formula & symmetry & case & method & remark & result \\
\hline
BAs (boron arsenide) & F4̄3m & substitutional P on the B site at the B-core 90° Shockley partial, Burgers vector 1/6⟨112⟩, line along ⟨110⟩, glide plane (111), core structure: glide set, with the double-period reconstruction, one defect per 13.5 Å of line & DFT-r2SCAN & this method missed its lab check in Si; includes the potential of a charged line, which depends on the cell & binding energy to the dislocation (positive if they attract, Fermi level 0.11 eV above the valence band) 2.39 eV; binding energy to the dislocation (positive if they attract, Fermi level 0.54 eV above the valence band) 2.39 eV \\
(110)-stacked superlattice of perovskite-structured SrTiO₃ and SrZrO₃ & - & 3 and 1 cation planes in turn, stress-free & DFT (LDA) & not checked against measurements & energy relative to 0.75 perovskite SrTiO3 + 0.25 perovskite SrZrO3 83.7 meV per formula unit \\
gaseous In(OAc) & - & name: (acetato)indium & G0W0@ωB97X-D3(BJ)//ωB97X-D3(BJ) & not checked against measurements & binding energy of occupied level 2 (counted from the highest, with levels of like energy grouped) 10.5 eV; binding energy of occupied level 3 (counted from the highest, with levels of like energy grouped) 10.8 eV; binding energy of occupied level 4 (counted from the highest, with levels of like energy grouped) 12.5 eV; binding energy of occupied level 5 (counted from the highest, with levels of like energy grouped) 13.5 eV; binding energy of occupied level 6 (counted from the highest, with levels of like energy grouped) 14.2 eV; binding energy of occupied level 7 (counted from the highest, with levels of like energy grouped) 15.7 eV \\
a-SiO₂ with 4.1 F atoms/nm² & - & etch step (*O)2SiF2 + NF3(g) → (*O)SiF3 + *ONF2 (NF3 breaking the Si-O back bond), at the Si that starts bonded to F at 1.56, F at 1.58, O at 1.60 and O at 1.61 Å, whose 1.61 Å bond breaks, 1.45 nm² cell & r2SCAN+rVV10 & one patch of a glass that a learned potential made; one site of one small amorphous model; the surface is metastable, as it has a lower form; charges from the smooth valence density & Bader charge of the reacting O atom at the transition state -1.41 e; Bader charge of the reacting Si atom at the transition state 3.30 e; Bader charge of the reacting N atom at the transition state 0.91 e; Bader charge of the reacting F atom at the transition state -0.79 e \\
Co (cobalt) & P6₃/mmc & ledge along [1̄21̄0] on the (101̄0)-oriented surface, unreconstructed, one layer high & LDA on rescaled PBEsol geometries & not checked against measurements; not resolved from the numerical error & step-step repulsion coefficient A (in an energy per length of A/w² for terraces of width w) 98 meV Å \\
protolytic elimination of HF from IrF₆ + PH₃ to form Ir(PH₂)F₅ in the gas phase & - & - & transition-state theory with Eckart tunneling on PBE0-D3(BJ)//ωB97X-D3(BJ) & the same calculation in ωB97M-V missed its lab check on rates; needs a change of spin, so may be far slower; a path in another spin may be far faster; strong spin-orbit coupling is left out & log10 of the rate constant in cm³ molecule⁻¹ s⁻¹ (100 °C, quartet path, high-pressure limit) -15.9; log10 of the rate constant in cm³ molecule⁻¹ s⁻¹ (200 °C, quartet path, high-pressure limit) -14.7; log10 of the rate constant in cm³ molecule⁻¹ s⁻¹ (300 °C, quartet path, high-pressure limit) -14.0; log10 of the rate constant in cm³ molecule⁻¹ s⁻¹ (400 °C, quartet path, high-pressure limit) -13.4 \\
gas-phase dissociative ionization e⁻ + Zr(OMe)3(SMe) → Zr(OMe)3 + SMe⁺ (rearranged) + 2 e⁻ & - & - & r2SCAN-D4//ωB97X-D3(BJ) & not checked against measurements & thermochemical threshold energy at 0 K 11.53 eV \\
amorphous ternary oxide containing indium and zinc in a mole ratio of 1 to 2 & - & O atom (neighbours Zn at 1.94 Å (which has 4 O), In at 2.14 Å (5 O), In at 2.19 Å (6 O), Zn at 2.50 Å (4 O); 2.73 Å from the defect) at interstitial H (charge -1; as H on metal; nearest metals Zn at 1.6 Å, Zn at 1.7 Å, Zn at 3.2 Å, Zn at 3.2 Å and Zn at 3.2 Å) & HSE06 ΔSCF on r2SCAN geometries & not checked against measurements; a learned potential made the glass; usually not the lowest form at this charge; without the cell's charged background, about 0.2 eV higher per unit of positive charge & core-level O 1s binding-energy shift (relative to its element's mean in the defect-free film) -0.44 eV \\
MoO₂Cl₂/SiH₃Cl thermal ALD of MoSi₂ on Mo/Si-terminated tetragonal MoSi₂(110) & - & doses: 10 Pa for 2 s then 100 Pa for 10 s, with 5 s purges & a mean-field microkinetic model on RPBE//rev-vdW-DF2 (worse than guessing on published processes) & this model missed its lab check; some by-products' volatility is assumed; no growth of MoSi2, with solid SiO2 favoured; that may be false, as this functional puts deposition too far uphill & net Mo growth per cycle (100 °C) 0.00 atoms/nm²; net Si growth per cycle (100 °C) 0.00 atoms/nm²; net Mo growth per cycle (300 °C) 0.00 atoms/nm²; net Si growth per cycle (300 °C) 0.00 atoms/nm² \\
NiAl & Pm-3m & in tension along [210], other stresses relaxed & RPBE & not checked against measurements; in r2SCAN an instability sets in before the peak & engineering tensile strain at the peak stress 37.5 % \\
diffusion of the Mo self-interstitial along the coincidence interface of tetragonal MoSi2(110) with Ti-terminated TiN(111) & - & matched at 4:9 surface cells, rotated by 0.1°, TiN strained by 0.9% and 0.6% & RPBE & the same calculation in r2SCAN missed its lab check; an idealized interface; may depend on the cell's width; the defect's lowest form includes an antisite, and might come apart; a path might leave an antisite behind & migration barrier (along [-111]) 1.92 eV; migration barrier (in the plane, perpendicular to [-111]) 1.92 eV; migration barrier in the easiest direction minus the bulk's 0.66 eV; migration barrier in the easiest direction minus the bulk's, plus the segregation energy -1.99 eV \\
β-phase Si₃N₄ (0001) surface functionalized with NH₂ at 6.0 groups/nm² and NH at 6.0 groups/nm² & - & etch step (*N)2SiF2 + HCl(g) + NH3(g) → (*N)SiClF2 + *NH + NH3(g) (HCl breaking the Si-N back bond, with NH3 as the proton's relay; once the site has reacted with 1 HF; the site also has a dative bond to *NH2), 1.50 nm² cell & RPBE//r2SCAN+rVV10 & not checked against measurements; other bonds change too & reaction energy (from the separated reactants to the separated products) -0.59 eV; reaction energy (from the separated reactants to the separated products, at the best site found) -0.93 eV; reaction energy (from the separated reactants to the adsorbed products, before desorption) 0.04 eV \\
IrSi (iridium monosilicide) & Pnma & interstitial bromine, another low site, Br next to 4 Ir and 5 Si, host Si/Ir displaced off the lattice sites, 1.07 Å from the nearest ideal Ir site & DFT-r2SCAN & - & shortest Br-Ir distance 2.50 Å; shortest Br-Si distance 2.51 Å; distance of Br from the nearest vacated Si site 1.4 Å \\
gas-phase ion-pair formation e⁻ + Zr(OMe)4(SMe2) → Zr(OMe)4⁻ + Me2S⁺ + e⁻ & - & - & ωB97M-V//ωB97X-D3(BJ) & not checked against measurements & thermochemical threshold energy at 0 K 9.49 eV \\
amorphous In-Ga-Zn oxide (In:Ga:Zn = 2:1:2) & - & In atom (bonded to 6 O; 3.28 Å from the defect) at interstitial H (charge +1; as a hydroxyl; nearest metals In at 2.5 Å, In at 2.5 Å, In at 2.7 Å, Zn at 3.0 Å and In at 3.3 Å) & HSE06 on r2SCAN geometries & such values missed their lab check, which had only other elements; a learned potential made the glass & quadrupole coupling C_Q of ¹¹⁵In -152 MHz \\
amorphous In-Ga oxide (In:Ga = 1:2) & - & Ga atom (bonded to 5 O; 3.26 Å from the defect) at an O vacancy holding one H (charge +1; as H on metal; the missing O was bonded to 1 In and 2 Ga; nearest metals Ga at 1.8 Å, Ga at 1.9 Å, In at 2.1 Å, Ga at 3.0 Å and Ga at 3.3 Å) & DFT-r2SCAN & not checked against measurements; a learned potential made the glass; without the cell's charged background, about 0.2 eV higher per unit of positive charge; with the core hole its sign may differ & initial-state Ga 1s binding-energy shift (relative to its element's mean in the defect-free film) -0.26 eV; initial-state Ga 1s binding-energy shift (relative to the same atom without the defect) -0.10 eV \\
hydroxylated monoclinic HfO2(-111), with 2.3 terminal OH, 2.3 bridging OH and 2.3 H2O per nm² & - & intact adsorbed Mo(CO)6, coverage 0.76 per nm² & r2SCAN on r2SCAN+rVV10 geometries & - & shift of the vacuum level by the adsorbate (relative to the adsorbate-free surface) -0.29 eV \\
amorphous InGaZnO₄ & - & O atom (bonded to 2 In and 1 Zn; 3.66 Å from the defect) at an O vacancy with one H 2.3 Å away (charge -1; as H on metal; the missing O was bonded to 3 In and 1 Ga; the metals nearest to the vacant site are In at 1.9 Å, In at 1.9 Å, Ga at 2.1 Å, In at 2.6 Å and Ga at 3.6 Å) & DFT-r2SCAN & such values missed their lab check; a learned potential made the glass; it may ionize in a larger cell; metals trap two of the electrons, and in HSE06 such forms are almost never as stable as charge +1 & quadrupole coupling C_Q of ¹⁷O 3.77 MHz; field-gradient asymmetry η 0.86 \\
W₂C (ditungsten carbide) & P3̄1m & interstitial palladium & DFT-r2SCAN & - & Bader charge of Pd -0.40 e; magnetic moment of Pd 0 μB; relaxation volume 14.1 Å³; shortest Pd-C distance 2.20 Å; shortest Pd-W distance 2.52 Å \\
AlN(0001), with three F for every four top Al atoms & - & C atom (bonded to 3 H and Ga) of intact adsorbed GaMe3, coverage 1.00 per nm² & r2SCAN ΔSCF on r2SCAN+rVV10 geometries & not checked against measurements; the slab has an unscreened polarization field; at best metastable, as a reacted form is lower; a bond of the surface opens & core-level C 1s binding-energy shift (relative to C bonded to 3 H and Ga in gaseous GaMe3) -0.05 eV; initial-state part of the C 1s shift (relative to C bonded to 3 H and Ga in gaseous GaMe3) 0.86 eV; final-state (screening) part of the C 1s shift (relative to C bonded to 3 H and Ga in gaseous GaMe3) -0.91 eV \\
amorphous multicomponent oxide with In, Ga and Zn cations in a mole ratio of 1:3:2 & - & In atom (neighbours O at 2.02, 2.15, 2.15 and 2.61 Å; nearest metal Ga at 2.94 Å; 2.02 Å from the defect) with the most spin in its sphere at an O vacancy with one H 2.4 Å away (charge 0; as H on metal; the missing O was bonded to 2 In, 1 Ga and 1 Zn; the metals nearest to the vacant site are In at 2.0 Å, In at 2.1 Å, Ga at 2.2 Å, Zn at 2.5 Å and Zn at 3.6 Å) & LAK on r2SCAN geometries & not checked against measurements; a learned potential made the glass; the isotropic part lacks core polarization; this form is never the stable one in HSE06 & isotropic ¹¹⁵In hyperfine coupling 4646 MHz; principal ¹¹⁵In hyperfine value (smallest in size) 4549 MHz; principal ¹¹⁵In hyperfine value (middle in size) 4553 MHz; principal ¹¹⁵In hyperfine value (largest in size) 4836 MHz \\
zinc-blende-type ZnS alloyed with Mg at a cation fraction of 50% & - & stress-free, one quasi-random Zn24Mg24S48 cell & HSE06 on r2SCAN+rVV10 geometries & not checked against measurements & highest filled level relative to the wurtzite phase's (aligned at the anions) -0.01 eV; lowest empty level relative to the wurtzite phase's (aligned at the anions) -0.07 eV \\
Al,Gd-codoped polar orthorhombic (Pca2_1) Hf₀.₅Zr₀.₅O₂ with Al on 3.12% and Gd on 3.12% of the cation sites and compensating vacancies on 1.56% of the O sites & - & stress-free, one quasi-random Hf15Zr15AlGdO63 cell, uniform polarization reversal through the tetragonal structure & r2SCAN+rVV10 & not checked against measurements & switching barrier 39.5 meV per formula unit; energy of the reversed state relative to the start, with the dopants left in place 10.7 meV per formula unit; spontaneous polarization (half the charge switched along c) 47.3 μC/cm² \\
CuAl2 & I4/mcm & interstitial N next to a vacancy of Cu & DFT-PBEsol & not checked against measurements & formation energy relative to that of N's most stable site (extreme Cu-rich limit, where a native defect costs no energy) 1.13 eV; formation energy relative to that of N's most stable site (extreme Al-rich limit, where a native defect costs no energy) 0.24 eV; formation energy relative to that of N's most stable site (chemical potentials midway between their two extremes) 0.68 eV \\
shorted FeCAP made of (001)-oriented Pca21 Hf₀.₅Zr₀.₅O₂ and W(110) electrodes & - & 8 cation planes thick, ordered alloy, bcc W strained to fit the film, abrupt single-domain model, polarization counted from cubic fluorite, with Pt in place of the metal of the electrode's first plane at its top interface, polarized away from the top interface & TASK on r2SCAN+rVV10 geometries & the same calculation in HSE06 missed its lab check; an electrode reconstructed & electron barrier (interface that the polarization points away from) 2.63 eV; electron barrier (interface that the polarization points toward) 2.43 eV; hole barrier (interface that the polarization points away from) 2.69 eV; hole barrier (interface that the polarization points toward) 2.90 eV \\
ZrO₂:Zn (Pca2₁, 3.12% cation-site substitution, 1.56% of O sites vacant for charge balance) & - & (001) film at +2% biaxial strain, one quasi-random Zr31ZnO63 cell, single domain, axis 1 the long one and 3 along the polarization as counted from fluorite & r2SCAN+rVV10 & not checked against measurements & piezoelectric constant e33 -2.05 C/m²; piezoelectric constant e31 -2.84 C/m²; piezoelectric constant e32 -2.15 C/m²; piezoelectric constant e15 -0.49 C/m²; piezoelectric constant e24 0.55 C/m² \\
alpha-germanium selenide & Pnma & iridium at the germanium position & r2SCAN+rVV10 & this charge state isn't settled & distance from the Ir atom to its nearest neighbour, Se (charge +1) 2.51 Å; displacement of the Ir atom from the lattice site (charge +1) 1.01 Å; distance from the Ir atom to its nearest neighbour, Ge (charge 0) 2.50 Å; displacement of the Ir atom from the lattice site (charge 0) 1.00 Å; distance from the Ir atom to its nearest neighbour, Ge (charge -1) 2.45 Å; displacement of the Ir atom from the lattice site (charge -1) 1.05 Å \\
second intermediate in the aqueous cleavage of the Si-N bond of Si(NH2)F2-NHSiH3 (a cluster model of silicon nitride) by HF2⁻ with NH4⁺ & - & 3 further explicit waters, etchant at 1 mol/L, its parts already together, associative path; at this point: adduct & ωB97M-V/SMD//B3LYP-D4 & - & Si-N Wiberg bond order (bond to the leaving group) 0.81; intrinsic atomic orbital charge on the central Si 1.95 e; intrinsic atomic orbital charge on the leaving N -1.19 e \\
reaction Al(N(CH3)2)(Me-amd)* → Al(N(CH3)2)* + Me-amd* on Al-terminated Ni2Al3(10-11) & - & Me-amd: N,N'-dimethylacetamidinate & harmonic transition-state theory on r2SCAN+rVV10//rev-vdW-DF2 & the same calculation in rev-vdW-DF2 missed its lab check on barriers & log10 of the forward rate constant in s⁻¹ (200 °C) 4.6; log10 of the forward rate constant in s⁻¹ (300 °C) 6.2; log10 of the forward rate constant in s⁻¹ (400 °C) 7.3; log10 of the backward rate constant in s⁻¹ (300 °C, per site at unit coverages) 3.9 \\
gas-phase DEA channel WCl₅(NiPr₂) + e⁻ → WCl₅⁻ + NiPr₂ & - & - & ωB97M-V//ωB97X-D3(BJ) & not checked against measurements; far from the other functionals & thermochemical threshold energy at 0 K -1.89 eV \\
CH₂CNCCH* dissociation into CHCN* and CH₂C* on the Co/Si-terminated CoSi₂(110) surface & - & - & harmonic transition-state theory on optB88-vdW//rev-vdW-DF2 & the same calculation in rev-vdW-DF2 missed its lab check on barriers; the barrier may be far too high, as the path may not begin at the reactant's lowest pose & log10 of the forward rate constant in s⁻¹ (200 °C) -1.2; log10 of the forward rate constant in s⁻¹ (300 °C) 1.5; log10 of the forward rate constant in s⁻¹ (400 °C) 3.4; log10 of the backward rate constant in s⁻¹ (300 °C, per site at unit coverages) 1.6; log10 of the reaction probability per collision from the gas (300 °C) 0.0 \\
rock salt AlN with B on 8.33% of the cation sites and Gd on 8.33% of the cation sites & - & stress-free, one quasi-random Al40B4Gd4N48 cell & r2SCAN+rVV10 & this method missed its lab check & energy relative to the wurtzite phase 367.7 meV per formula unit \\